Crystal & Symmetry & System & Theory & Result \\
\hline
Be$_2$Pd$_3$Pr & #191 & - & r2SCAN & volume 15.4 Å³ per atom \\
chalcopyrite CuAlS2 & I-42d & (211) surface & r2SCAN & surface energy 0.81 J/m² \\
ScGeH$_3$CO$_3$ & #148 & - & r2SCAN+D4 & net magnetic moment 0.00 μB per atom \\
TiZrCuO$_5$ & #19 & (103)-oriented surface & r2SCAN+U+rVV10 & surface energy 1.15 J/m² \\
MnF$_2$ & #141 & - & r2SCAN+U & net magnetic moment 0.00 μB per atom \\
BiO$_2$ & #15 & - & r2SCAN & density 9.34 g/cm³; energy above competing phases -1 meV/atom; cohesive energy 3.75 eV/atom \\
W$_4$Nb$_4$AuBi$_9$O$_{36}$ & #6 & - & r2SCAN & volume 13.8 Å³ per atom \\
InPS2Se2 & P1, no. 1 & - & HSE06+D3 & volume 24.8 Å³ per atom \\